First-principles data

* Be2MgTe3 in #9: HISS computed smallest direct gap 3.360 eV, hole mass (harmonic mean over directions) 0.334 m_e
* AuAgRb2H6 in #139, (100) surface plane, t_film = 11.7 Å: MS-PBEl computed smallest direct gap 3.125 eV
* Cs3AuO in P63/mmc, (10-10) surface, 20.1 Å film: HSE06 computed smallest direct gap 2.394 eV
* CsAcS2 in R-3m, (11-20) surface, 4.4 Å film: HSE06 computed smallest direct gap 3.411 eV
* CoNbGe in #216, (110) surface plane, t_film = 14.0 Å: HISS computed smallest direct gap 0.556 eV
* InSb2Se in P-1: r²SCAN computed smallest direct gap 0.937 eV
* magnesium tin nitride, (100) slab, film thickness ca. 9 Å, Miller–Bravais indices {10-10} in the hexagonal parent, Si substitution at the outermost Sn positions: HSE06 computed smallest direct gap 2.095 eV
* Na2LiCoH6 in P-3m1, (11-20) surface, 10.0 Å film: r²SCAN computed smallest direct gap 1.903 eV
* Te2SeO7 in Pmn21, sheet, 2 layers: HSE06+D3(BJ) computed smallest direct gap 4.758 eV, hole mass (harmonic mean over directions) 1.280 m_e
* HfNiGe in F-43m, (110) surface, 12.3 Å film: HSE03 computed smallest direct gap 0.536 eV
* ordered HfS0.2Se1.8 in #8: HSE06+D3(BJ) computed smallest direct gap 1.365 eV
* CuAlSTe in Cc, (010) surface, 15.9 Å film: HSE06 computed smallest direct gap 2.411 eV
* cesium hydride in #194, (10-10) surface plane, t_film = 14.9 Å: HSE06 computed smallest direct gap 2.315 eV [experimental value: CsH (Fm-3m): band gap 4.4 eV (at zero pressure)]
* CdSr2O3 in #71, (010) surface plane, t_film = 10.1 Å: HSE06 computed smallest direct gap 3.259 eV
* AlIn3N3P in #8: HSEsol computed smallest direct gap 1.005 eV
* HgCa2Br6 in #12, atomically thin sheet, 2 ML: HSE06+D3(BJ) computed smallest direct gap 3.287 eV, hole mass (harmonic mean over directions) 0.883 m_e
* BiScSe3 in #11: WC computed smallest direct gap 1.039 eV
* BiCuSF2 in #63, (110) surface plane, t_film = 7.3 Å: r²SCAN+SOC computed smallest direct gap 2.215 eV
* ZnPdF6 in #148, (11-20) surface plane, t_film = 10.0 Å: HSE06 computed smallest direct gap 3.039 eV
* ordered Mg0.5Cd0.5S in #115, (100) surface plane, t_film = 18.3 Å: HSE06 computed smallest direct gap 3.066 eV
* TiSiO4 in P-421m, (001) surface, 11.4 Å film: HSE06 computed smallest direct gap 3.409 eV
* Ti3Ca2O8 in #12: vdW-DF-C09 computed smallest direct gap 3.071 eV
* BaLi2GeO4 in #121, (100) surface plane, t_film = 10.8 Å: BEEF-vdW computed smallest direct gap 2.873 eV
* IrMgRbCl6 in #149, (11-20) surface plane, t_film = 12.5 Å: HSE06 computed smallest direct gap 2.509 eV
* In4RbI5 in #87: TASK computed smallest direct gap 3.273 eV
* ZnCu2SiS3Se in #8, (010) surface plane, t_film = 3.7 Å: HSE06 computed smallest direct gap 3.317 eV
* TaLiO2 in #194, (11-20) surface plane, t_film = 5.8 Å: LDA (remark: doubtful: the gap is so narrow that the bands may be crossed or inverted) computed smallest direct gap 0.082 eV
* SrGeV2O8 in #12, (100) surface plane, t_film = 4.2 Å: HSEsol computed smallest direct gap 2.578 eV
* Sr4SbTe2Cl in #139, (100) surface plane, t_film = 16.3 Å: HSE06 computed smallest direct gap 1.752 eV
* rubidium calcium chloride in #140, (100) surface plane, t_film = 3.7 Å: HSE06 computed smallest direct gap 5.681 eV
* AcNaTe2 in #166, (11-20) surface plane, t_film = 4.7 Å: N12-SX computed smallest direct gap 3.197 eV
* GaInSTe in #160, atomically thin sheet, 2 ML: HISS computed smallest direct gap 2.048 eV, hole mass (harmonic mean over directions) 3.615 m_e